Simulation summary

| Compound | Space group | Case | Theory | Remark | Structural relaxation energy of the q = 0 state from the atomic positions of the q = -1 state [eV] | Dimensionless Huang–Rhys coupling constant S for the defect relaxing in charge state 0 from its charge -1 geometry | Effective phonon energy ħΩ in charge state 0, along the 0/-1 configuration coordinate [meV] | Structural relaxation energy of the q = -1 state from the atomic positions of the q = 0 state [eV] | Dimensionless Huang–Rhys coupling constant S for the defect relaxing in charge state -1 from its charge 0 geometry | Effective phonon energy ħΩ in charge state -1, along the 0/-1 configuration coordinate [meV] |
|---|---|---|---|---|---|---|---|---|---|---|
| monoclinic HfO2 | P21/c | Ba on Hf's site, net spin 0 μB at charge 0 and 1 μB at charge -1 | HISS | a lower electronic state was found; one charge is never the lowest (negative U); such values missed their lab check | 2.81 | 54 | 50 | 4.42 | 130 | 32 |